{"formula": "the gas-phase reaction MoO2Br2 + Si(OH)(NH2)3 → MoO(OSi(NH2)3)(OH)Br2", "case": "second reactant: a molecular model of a silanol on nitride; surface modeled: silicon nitride", "xc": "ωB97X-D3(BJ)", "remark": "the new group bends back onto the metal, which a surface may not allow", "H-O distance (broken bond, in the product) [Å]": 4.08, "H-O Mayer bond order (broken bond, in the product)": 0.00, "Mo-O distance (new bond in the product) [Å]": 1.86, "Mo-O Mayer bond order (new bond in the product)": 1.02, "H-O distance (new bond in the product) [Å]": 0.96, "H-O Mayer bond order (new bond in the product)": 0.92}
{"formula": "[H2O···cyclo-(NHSiH2NHSiH2)]‡ transition state on the gas-phase pathway to NH2SiH2NHSiH2OH", "case": "singlet path; second reactant: a molecular model of a silazane ring of two Si; surface modeled: silicon nitride", "xc": "ωB97X-D3(BJ)", "H-O distance (breaking bond) [Å]": 1.06, "H-O Mayer bond order (breaking bond)": 0.72, "Si-N distance (breaking bond) [Å]": 1.95, "Si-N Mayer bond order (breaking bond)": 0.73, "H-N distance (forming bond) [Å]": 1.54, "H-N Mayer bond order (forming bond)": 0.24}
{"formula": "the product complex of the gas-phase protolysis Ni(acac)2 + HCl → Ni(acac)Cl + Hacac", "case": "triplet; Hacac: acetylacetone (enol), acac: acetylacetonate", "xc": "ωB97X-D3(BJ)", "H-O distance (bond that the reaction forms) [Å]": 1.00, "H-O Mayer bond order (bond that the reaction forms)": 0.89}
{"formula": "reactant complex of the gas-phase reaction CH3C(O)OH + SiF(OSiH3)3 → HF + Si(OSiH3)3(OC(O)(CH3))", "case": "singlet; second reactant: a molecular model of a fluoride; surface modeled: silica", "xc": "ωB97X-D3(BJ)", "H-O distance (bond that the reaction breaks) [Å]": 0.98, "H-O Mayer bond order (bond that the reaction breaks)": 0.94, "Si-F distance (bond that the reaction breaks) [Å]": 1.61, "Si-F Mayer bond order (bond that the reaction breaks)": 1.04, "H-F distance (bond that the reaction forms) [Å]": 1.85, "H-F Mayer bond order (bond that the reaction forms)": 0.05}
{"formula": "the reactant complex of the gas-phase reaction Si(OCH3)3(CH2CH2CH3) + SiF(OH)(OSiH3)2 → Si(OCH3)2(CH2CH2CH3)(OSiF(OSiH3)2) + CH3OH", "case": "singlet; second reactant: a molecular model of a silanol beside a fluoride; surface modeled: silica", "xc": "ωB97X-D3(BJ)", "H-O distance (bond that the reaction forms) [Å]": 1.79, "H-O Mayer bond order (bond that the reaction forms)": 0.06}
{"formula": "transition state of the gas-phase reaction Ru(C2H5)Cp(CO) + Si(OOH)(OSiH3)3 → RuH(OOSi(OSiH3)3)(C2H5)Cp(CO)", "case": "singlet path; second reactant: a molecular model of a hydroperoxide; surface modeled: silica", "xc": "ωB97X-D3(BJ)", "H-O distance (breaking bond) [Å]": 1.38, "H-O Mayer bond order (breaking bond)": 0.28, "Ru-H distance (forming bond) [Å]": 1.61, "Ru-H Mayer bond order (forming bond)": 0.56, "Ru-O distance (forming bond) [Å]": 2.16, "Ru-O Mayer bond order (forming bond)": 0.39}
{"formula": "product complex of the gas-phase reaction Si(CH3)3(OCH3) + Si(OH)(OSiH3)3 → Si(CH3)3(OSi(OSiH3)3) + CH3OH", "case": "singlet; second reactant: a molecular model of a lone silanol; surface modeled: silica", "xc": "ωB97X-D3(BJ)", "H-O distance (bond that the reaction forms) [Å]": 0.97, "H-O Mayer bond order (bond that the reaction forms)": 0.94}
{"formula": "pre-reaction complex for the gas-phase reaction CH3CH2OH + Si(O)(OSiH3)2 → Si(OH)(OSiH3)2(OCH2CH3)", "case": "singlet; second reactant: a molecular model of a silanone, which is an Si=O; surface modeled: silica", "xc": "ωB97X-D3(BJ)", "H-O distance (bond that the reaction breaks) [Å]": 0.97, "H-O Mayer bond order (bond that the reaction breaks)": 0.90, "H-O distance (bond that the reaction forms) [Å]": 2.37, "H-O Mayer bond order (bond that the reaction forms)": 0.03, "Si-O distance (bond that the reaction forms) [Å]": 1.88, "Si-O Mayer bond order (bond that the reaction forms)": 0.61}